We ran PBEsol ΔSCF on HSE06 geometries on a Ge atom (bonded to 3 Ge at 2.46 to 2.51 Å; 0.0 Å from the defect's centre; 2.0 Å into the Ge from the interface) at a Ge dangling bond (backed by three Ge) (charge -1; 2.0 Å into the Ge from the interface) in a stack of structural model 2 of GeO2 on (001)-oriented Ge (remark: atoms' shifts narrowly missed their lab check; one small model of the interface) and found that its BE(Ge 2p) − mean BE(Ge 2p inside defect-free Ge) is -1.00 eV, its Ge 2p initial-state shift with respect to the average binding energy in the interior of the germanium without the defect is -1.07 eV and its ΔBE(Ge 2p), final-state term, w.r.t. mean line inside defect-free Ge is 0.07 eV.

When the complex formed by a gallium substitutional and a phosphorus substitutional in diamond-cubic Ge (at the measured lattice, charge 0, atom: Ge with 1 P at 2.40 Å and 3 Ge at 2.46 to 2.47 Å, 2.4 Å from the defect) is calculated with PBEsol ΔSCF on r²SCAN geometries (remark: such values missed their lab check; one k-point can split like atoms by about 0.3 eV), the Ge 2p core-level shift relative to the perfect crystal is 0.33 eV.

We ran r²SCAN ΔSCF on the complex formed by a germanium vacancy defect and an oxygen vacancy defect in quartz-type GeO2 (charge -2, atom: Ge with 5 O at 1.81 to 1.93 Å, 2.2 Å from the defect) (remark: such values missed their lab check; an unsure alignment) and found that its Ge 2p core-level shift relative to the perfect crystal is -1.07 eV and its initial-state contribution to the Ge 2p core-level shift relative to the perfect crystal is -0.91 eV.